DFT results

We ran r²SCAN+rVV10 on the reaction O-H* + HfCl4 → O-HfCl3* + HCl at a full inhibitor layer of (dimethylamino)trimethylsilane (bound by SiMe3(NMe2) + H* → SiC3H9* + C2H7N; 3.4 per nm²), less one molecule per cell, on a-InGaZnO4 (6.9 OH/nm²) (1.16 nm² supercell) (remark: not checked against measurements; from a constrained structure, not a true saddle; one patch of a glass that a learned potential made; the slab has a lower form; the top may be a constrained point on the way into the layer) and found that its ETS relative to the separated reactants is -0.26 eV and its TS energy on the inhibited surface relative to that on the uninhibited surface, each at its best site is 1.57 eV.
When the reaction O-H* + MoCl5 → O-MoCl4* + HCl at a full inhibitor layer of pinacolborane (bound by HBpin + H* → BC6H12O2* + H2; 2.8 per nm²) on amorphous SiO2 with 4.1 OH per nm² (1.45 nm² cell) is calculated with r²SCAN+rVV10 (remark: not checked against measurements; one patch of a glass that a learned potential made; the reference layer relaxed to a lower form; the slab has a lower form), the ETS relative to the separated reactants is 1.60 eV, the energy barrier with respect to the adsorbed state is 2.22 eV, the TS energy on the inhibited surface relative to that on the uninhibited surface, each at its best site is 2.02 eV, the reaction energy from the separated reactants to the adsorbed products is 1.31 eV and the E(separated products) − E(separated reactants) is 1.54 eV.
When the reaction O-H* + MoCl5 → O-MoCl4* + HCl at a full inhibitor layer of (dimethylamino)trimethylsilane (bound by SiMe3(NMe2) + H* → SiC3H9* + C2H7N; 2.8 per nm²) on Cu2O(100) surface bearing 5.6 bridging OH groups per nm², representing the native oxide of copper (1.43 nm² supercell) is calculated with optB88-vdW//r²SCAN+rVV10 (remark: not checked against measurements; an unconfirmed saddle), the ETS relative to the separated reactants is 1.43 eV and the TS energy on the inhibited surface relative to that on the uninhibited surface, each at its best site is 3.15 eV.
When the reaction Hf(NEtMe)4 → C12H31HfN4* + H* (by C-H scission; Hf(NEtMe)4 = tetrakis(ethylmethylamido)hafnium) at a full inhibitor layer of acetic acid (bound by AcOH → C2H3O2* + ½ H2; 7.6 per nm²) on bare Ru(0001) surface (1.57 nm² supercell) is calculated with optB88-vdW//r²SCAN+rVV10 (remark: not checked against measurements; from a constrained structure, not a true saddle; the inhibitors move aside, over an unknown barrier), the ETS relative to the separated reactants is 3.15 eV, the energy barrier with respect to the adsorbed state is 4.07 eV and the TS energy on the inhibited surface relative to that on the uninhibited surface, each at its best site is 5.78 eV.
When the reaction Si-C + HF → Si-F + H-C of one molecule with one Si-C bond in carbon-bridged OSG (SiCOH) with bridging CH2:O = 1:3 (model Si32C16O48H32) (for one 1.85 Å Si–C bond selected for low transition-state energy, attacked Si coordinated by 2 O and 2 C, leaving C by 2 H and 2 Si, at 107°, 108° and 120° to the breaking bond) is calculated with r²SCAN+rVV10 (remark: barely checked against measurements; the glass is a bond-switching model; probably about 0.2 eV too low, to judge by coupled cluster on molecules), the transition state energy ETS (referenced to the free gas and pristine glass) is 1.06 eV and the activation energy relative to the molecule's lowest-energy state next to the bond is 1.60 eV.
When the reaction Si-CH3 + H2O → Si-OH + CH4 of one molecule with one Si-CH3 bond in hydrogenated a-SiCN containing 39 atom % H (Si36N22C28H54 supercell) (at one representative 1.87 Å Si–C bond, attacked Si coordinated by 1 H and 3 C, leaving C by 3 H and 1 Si at 105°, 113° and 114° to that bond) is calculated with r²SCAN on r²SCAN+rVV10 geometries (remark: barely checked against measurements; the glass is a bond-switching model; probably about 0.2 eV too low, to judge by coupled cluster on molecules), the transition state energy ETS (referenced to the free gas and pristine glass) is 2.14 eV and the activation energy relative to the molecule's lowest-energy state next to the bond is 2.42 eV.
We ran ωB97M-V//r²SCAN+rVV10 on the reaction O-H* + WF6 → O-WF5* + HF (first ligand exchange) on hydroxylated ZnO (wurtzite) (0001), 5.6 bridging OH/nm^2 (1.08 nm² surface cell) (remark: r2SCAN+rVV10 missed its lab check on barriers; a higher saddle may lie on the way; the polar slab has an unscreened field) and found that its ETS relative to separated reactants is -1.22 eV and its Ea,rev (from adsorbed products) is 1.25 eV.
We ran optB88-vdW//r²SCAN+rVV10 on the reaction [CH2O]* + Hf(NEtMe)4 → NEtMe* + [CH2O]Hf(NEtMe)3* (Hf(NEtMe)4 = tetrakis(ethylmethylamido)hafnium) at a full inhibitor layer of trimethoxy(propyl)silane (bound by Si(nPr)(OMe)3 → SiC5H13O2* + CH2O* + ½ H2; 2.0 per nm²) on bare W(110) surface (1.48 nm² supercell) (remark: not checked against measurements; other bonds change too) and found that its ETS relative to the separated reactants is 1.18 eV, its energy barrier with respect to the adsorbed state is 2.44 eV and its reaction energy from the separated reactants to the adsorbed products is 0.09 eV.
We ran HSE06-D3(BJ)//r²SCAN+rVV10 on the reaction N-H* + Hf(OtBu)4 → N-Hf(OtBu)3* + tBuOH (Hf(OtBu)4 = tetrakis(tert-butoxo)hafnium) at a full inhibitor layer of acetylacetone (enol) (bound by Hacac + NH2* → C5H7O2* + NH3; 3.4 per nm²) on amorphous Si3N4 with 4.3 NH2 and 4.3 NH per nm² (1.16 nm² cell) (remark: not checked against measurements; from a constrained structure, not a true saddle; its edge-sharing tetrahedra may be unusually reactive; one patch of a glass that a learned potential made; other bonds change too; the slab has a lower form) and found that its ETS relative to the separated reactants is 7.56 eV and its TS energy on the inhibited surface relative to that on the uninhibited surface, each at its best site is 8.57 eV.
We ran optB88-vdW//r²SCAN+rVV10 on the reaction [C6H13S]* + HfCl4 → Cl* + [C6H13S]HfCl3 at a full inhibitor layer of hexanethiol (bound by HexSH → C6H13S* + ½ H2; 6.1 per nm²), less one molecule per cell, on bare Cu(111) surface (1.48 nm² supercell) (remark: not checked against measurements; from a constrained structure, not a true saddle; the products lie above the transition state; the top may be a constrained point on the way into the layer) and found that its ETS relative to the separated reactants is 0.57 eV.
When the reaction MoO2Cl2 → MoO2Cl* + Cl* at a full inhibitor layer of butylamine (bound by BuNH2 → C4H10N* + ½ H2; 5.9 per nm²), less one molecule per cell, on bare Mo(110) surface (1.54 nm² supercell) is calculated with optB88-vdW//r²SCAN+rVV10 (remark: not checked against measurements; from a constrained structure, not a true saddle; the inhibitors move aside, over an unknown barrier; the top may be a constrained point on the way into the layer), the ETS relative to the separated reactants is 0.30 eV.
When the reaction benzotriazole → C6H4N3* + H* (by N-H scission) on amorphous Al2O3 with 7.2 OH per nm² (1.11 nm² cell) is calculated with optB88-vdW//r²SCAN+rVV10 (remark: r2SCAN+rVV10 missed its lab check on barriers; a higher saddle may lie on the way; one patch of a glass that a learned potential made; other bonds change too; the slab has a lower form), the ETS relative to the separated reactants is -0.95 eV.
We ran r²SCAN+rVV10 on the reaction [C5H7O2]* + MoCl5 → Cl* + [C5H7O2]MoCl4* at a full inhibitor layer of acetylacetone (enol) (bound by Hacac + OH* → C5H7O2* + H2O; 3.1 per nm²), less one molecule per cell, on amorphous Ta2O5 with 4.7 OH per nm² (1.27 nm² cell) (remark: not checked against measurements; one patch of a glass that a learned potential made; the slab has a lower form) and found that its ETS relative to the separated reactants is -0.03 eV and its energy barrier with respect to the adsorbed state is 1.40 eV.
When the reaction [C5H7O2]* + Ru(tmm)(CO)3 → [C5H7O2]Ru(tmm)(CO)2* + CO (Ru(tmm)(CO)3 = tricarbonyl(trimethylenemethane)ruthenium) at a full inhibitor layer of acetylacetone (enol) (bound by Hacac → C5H7O2* + ½ H2; 3.4 per nm²) on bare TiN(100) (1.78 nm² cell) is calculated with rev-vdW-DF2//r²SCAN+rVV10 (remark: not checked against measurements; from a constrained structure, not a true saddle), the ETS relative to the separated reactants is 4.99 eV.
We ran ωB97M-V//r²SCAN+rVV10 on the reaction O-[C3H9Si]* + HfI4 → O-HfI3* + [C3H9Si]I at a full inhibitor layer of (dimethylamino)trimethylsilane (bound by SiMe3(NMe2) + H* → SiC3H9* + C2H7N; 2.5 per nm²), less one molecule per cell, on a-HfO2 (6.7 OH/nm²) (1.19 nm² supercell) (remark: not checked against measurements; one patch of a glass that a learned potential made) and found that its ETS relative to the separated reactants is -0.29 eV, its energy barrier with respect to the adsorbed state is 1.56 eV, its reaction energy from the separated reactants to the adsorbed products is -1.40 eV and its E(separated products) − E(separated reactants) is -0.80 eV.
When the reaction O-H* + Ru(tmm)(CO)3 → O-Ru(CO)3(tmm·H)* (Ru(tmm)(CO)3 = tricarbonyl(trimethylenemethane)ruthenium) at a full inhibitor layer of bis(dimethylamino)dimethylsilane (bound by SiMe2(NMe2)2 + H* → SiC4H12N* + C2H7N; 1.9 per nm²), less one molecule per cell, on amorphous-like RuO2 layer on Ru(0001) with 3.8 surface OH per nm² (modelling Ru's native oxide) (1.57 nm² supercell) is calculated with r²SCAN+rVV10 (remark: not checked against measurements; from a constrained structure, not a true saddle; one patch of a glass that a learned potential made; the true top may be higher), the ETS relative to the separated reactants is 0.03 eV, the energy barrier with respect to the adsorbed state is 0.96 eV and the TS energy on the inhibited surface relative to that on the uninhibited surface, each at its best site is 0.12 eV.
We ran r²SCAN on r²SCAN+rVV10 geometries on the reaction Si-O + H2O → Si-OH + H-O of one molecule with one Si-O bond in glassy phosphosilicate network of composition Si32P4O74 with 0.125 P atoms per Si (local geometry of one site picked for a low-energy final state: 1.65 Å bond from the attacked Si (4 O ligands) to the leaving O (bound to 1 P and 1 Si, 130° apart)) (remark: barely checked against measurements; the glass is a bond-switching model; probably about 0.2 eV too low, to judge by coupled cluster on molecules) and found that its transition state energy ETS (referenced to the free gas and pristine glass) is 0.80 eV and its activation energy relative to the molecule's lowest-energy state next to the bond is 1.06 eV.
When the reaction O-[C3H9Si]* + MoO2Cl2 → O-MoOCl2(O[C3H9Si])* at a full inhibitor layer of (dimethylamino)trimethylsilane (bound by SiMe3(NMe2) + H* → SiC3H9* + C2H7N; 2.7 per nm²), less one molecule per cell, on model native oxide of W: a-WO3, 4.1 OH nm⁻² (1.46 nm² supercell) is calculated with HSE06-D3(BJ)//r²SCAN+rVV10 (remark: not checked against measurements; one patch of a glass that a learned potential made), the ETS relative to the separated reactants is 0.72 eV, the energy barrier with respect to the adsorbed state is 1.61 eV and the reaction energy from the separated reactants to the adsorbed products is -0.66 eV.
When the reaction MoO2(acac)2 → MoO(acac)2* + O* (with further changes of bonds; MoO2(acac)2 = bis(acetylacetonato)dioxomolybdenum) on bare C54-TiSi2(001) (1.57 nm² cell) is calculated with RPBE//r²SCAN+rVV10 (remark: r2SCAN+rVV10 missed its lab check on barriers; a higher saddle may lie on the way; other bonds change too; the slab has a lower form), the ETS relative to the separated reactants is -2.54 eV and the largest barrier from any local minimum along the path is 0.02 eV.
When the reaction Si-O + HF → Si-F + H-O of one molecule with one Si-O bond in porous OSG (SiCOH) with CH3/Si = 2/3 (Si27C18O45H54 cell) (one typical bond, r = 1.62 Å, θ(Si–O–Si) = 139°, nearest neighbors of attacked Si: 3 O and 1 C, of leaving O: 2 Si) is calculated with r²SCAN on r²SCAN+rVV10 geometries (remark: barely checked against measurements; the glass is a bond-switching model; probably about 0.2 eV too low, to judge by coupled cluster on molecules; the highest of 2 saddles), the transition state energy ETS (referenced to the free gas and pristine glass) is 1.03 eV and the activation energy relative to the molecule's lowest-energy state next to the bond is 1.44 eV.
When the reaction La-O + NH3 → La-NH2 + H-O of one molecule with one La-O bond in LaAlO3 glass (single 2.79 Å bond chosen for low ETS, 6 O around the attacked La and 4 La around the leaving O, whose other bonds make 87°, 127° and 130° with this one) is calculated with rev-vdW-DF2 on r²SCAN+rVV10 geometries (remark: barely checked against measurements; a learned potential made the glass; other bonds change too; probably about 0.2 eV too low, to judge by coupled cluster on molecules; the search is unsure in glasses with a metal; the attacked bond doesn't fully break), the transition state energy ETS (referenced to the free gas and pristine glass) is -0.26 eV and the activation energy relative to the molecule's lowest-energy state next to the bond is 0.46 eV.
When the reaction Si-O + H2 → Si-H + H-O of one molecule with one Si-O bond in amorphous SiOCN network in which 11% of the atoms are hydrogen (simulation cell Si40O40N18C10H14) (one site picked for a low-lying TS, d(Si–O) = 1.67 Å, ∠Si–O–Si = 158°, attacked Si bound to 3 O + 1 C, leaving O to 2 Si) is calculated with rev-vdW-DF2 on r²SCAN+rVV10 geometries (remark: barely checked against measurements; the glass is a bond-switching model; other bonds change too; probably about 0.2 eV too low, to judge by coupled cluster on molecules; the highest of 2 saddles), the transition state energy ETS (referenced to the free gas and pristine glass) is 1.79 eV and the activation energy relative to the molecule's lowest-energy state next to the bond is 1.92 eV.
When the etch step (*Ge)2(*SiCl)SiCl + Cl(g) → (*Ge)2SiCl2 + *SiCl• (Cl• breaking the Si-Si dimer bond; Ge in place of two of the site's Si neighbours) on (2×1) Si(100) with Cl on every dimer atom, one each (1.18 nm² surface cell) is calculated with RPBE//r²SCAN+rVV10 (remark: r2SCAN+rVV10 missed its lab check on barriers; its electronic state is in doubt; other bonds change too; semilocal DFT tends to lower or remove radicals' barriers; the etchant has already bound at the start; the path was followed in a higher electronic state; the saddle may be that of another motion; without the halogen atom's spin-orbit coupling), the transition state energy with respect to the separated reactants is -0.54 eV.
When the reaction MoCl5 → MoCl4* + Cl* at a full inhibitor layer of ethanol (bound by EtOH + OH* → C2H5O* + H2O; 4.1 per nm²), less one molecule per cell, on a-TiO2 (4.1 OH/nm²) (1.46 nm² supercell) is calculated with optB88-vdW//r²SCAN+rVV10 (remark: not checked against measurements; from a constrained structure, not a true saddle; one patch of a glass that a learned potential made; the constraint may raise the top), the ETS relative to the separated reactants is -1.34 eV, the energy barrier with respect to the adsorbed state is 0.18 eV and the TS energy on the inhibited surface relative to that on the uninhibited surface, each at its best site is -0.04 eV.